Simulation summary

Task: estimate the r2SCAN+rVV10 result for a slab model of the orthorhombic Pca21 Hf0.5Zr0.5O2 (100) surface (free-standing, 6 cation layers) (spontaneous polarization along c, Hf and Zr on alternating atomic planes, 2:1 F-for-O exchange, 2 O replaced per 26 Å² of each surface) (remark: not checked against measurements).
Answer: d_1,2 (cation layers numbered from the P+ surface) 2.646 angstrom, d_2,3 (cation layers numbered from the P+ surface) 2.623 angstrom, d_3,4 (cation layers numbered from the P+ surface) 2.623 angstrom, d_4,5 (cation layers numbered from the P+ surface) 2.623 angstrom and d_5,6 (cation layers numbered from the P+ surface) 2.652 angstrom

Q: What does r2SCAN+rVV10 give for a slab model of the orthorhombic Pca21 ZrO2 (011) surface (free-standing, 8 cation layers) (bulk P along [001], H2O surface density of 1 per 38 Å² on each of the two faces) (remark: not checked against measurements; it may have no barrier to the lower form; only metastable)?
A: The d_1,2 (cation layers numbered from the P+ surface) is 1.459 angstrom, the d_2,3 (cation layers numbered from the P+ surface) is 1.993 angstrom, the d_3,4 (cation layers numbered from the P+ surface) is 1.727 angstrom, the d_4,5 (cation layers numbered from the P+ surface) is 1.895 angstrom, the d_5,6 (cation layers numbered from the P+ surface) is 1.700 angstrom and the d_6,7 (cation layers numbered from the P+ surface) is 1.930 angstrom.

Q: What does r2SCAN+rVV10 give for an isolated slab with 8 metal-atom layers built from bulk P21/c HfO2 in the (-101) orientation (bare slab subjected to a biaxial strain of +3%) (remark: not checked against measurements)?
A: The interlayer separation Δz between cation planes 1 and 2 (plane 1 at the surface, two-face average) is 1.652 angstrom, the interlayer separation Δz between cation planes 2 and 3 (plane 1 at the surface, two-face average) is 1.801 angstrom, the interlayer separation Δz between cation planes 3 and 4 (plane 1 at the surface, two-face average) is 1.933 angstrom and the interlayer separation Δz between cation planes 4 and 5 (plane 1 at the surface, two-face average) is 1.816 angstrom.